Computed values

formula & case & method & remark & NQCC C_Q for ¹⁷O [MHz] & electric field gradient asymmetry parameter \\
\hline
amorphous InGaZnO4 generated with a cooling rate of 270 K/ps & O atom (neighbours Ga at 1.83 Å (which has 4 O), Ga at 1.87 Å (4 O), In at 2.16 Å (5 O); 2.41 Å from the defect) at an O vacancy (charge +2; the missing O was bonded to 3 In and 1 Ga; nearest metals In at 2.2 Å, In at 2.3 Å, Ga at 2.3 Å, In at 2.7 Å and In at 3.4 Å) & LAK on r2SCAN geometries & such values missed their lab check; a learned potential made the glass; the structure isn't a minimum in HSE06 & 5.30 & 0.14 \\